Q: What does rev-vdW-DF2 give for SiH3SiH2 adsorbed on a silicon-terminated NbSi2(10-12) slab precovered with 9.1 chlorine atoms per nm² (1.53 nm² cell) (remark: this method missed its lab check on clean surfaces; the surface itself rearranges; the layer rearranges into a higher form than its reference, and a lower one may exist; an adsorbed state may be short-lived; the layer has a lower arrangement that the search missed; the search may have missed a lower arrangement of the layer; may include a further rebuilding of the surface)?
A: The formation energy relative to SiH4(g) and H2(g) is 0.00 eV.

Q: What does TASK give for an N vacancy near the SiO2/polar-Al0.25Ga0.75N interfaces (3.2 Å into the Al0.25Ga0.75N from interface 2, the N face, (000-1), of Al0.25Ga0.75N against SiO2, at a site bonded to 2 Al + 2 Ga) (remark: one site in one model; includes a wider rearrangement of the stack; the same calculation in HSE06 missed its lab check)?
A: The defect transition level (+3/+2) above EV of Al0.25Ga0.75N is 0.81 eV.

Q: What does harmonic transition-state theory on r²SCAN+rVV10//rev-vdW-DF2 give for the reaction CH3N(CH3)CH2CH* → N(CH3)2* + CH2CH* on Ni/Si-terminated NiSi(010) (axes b < a < c) (remark: the same calculation in rev-vdW-DF2 missed its lab check on barriers)?
A: The lg(k_fwd/s⁻¹) at 200 °C is 5.0, the lg(k_fwd/s⁻¹) at 300 °C is 6.7, the lg(k_fwd/s⁻¹) at 400 °C is 7.8 and the log10 of the reverse rate constant in s⁻¹ at 300 °C, per site at unit coverages is -0.1.

Q: What does r²SCAN on HSE06 geometries give for Pt on Si's site next to interstitial Li in diamond cubic Si (Fd-3m) (charge -1, spin 1, about Cs symmetry, nucleus: Si with 4 Si at 2.35 to 2.36 Å, 3.82 Å from the atom with the most spin, mean of 2 alike) (remark: the ground state is unsure; sensitive to the k-mesh; rough, as it's sensitive to the k-mesh; the isotropic part lacks core polarization)?
A: The ²⁹Si isotropic hyperfine coupling constant is -15.5 MHz and the A_dip(²⁹Si) (A∥ = A_iso + 2A_dip) is -1.52 MHz.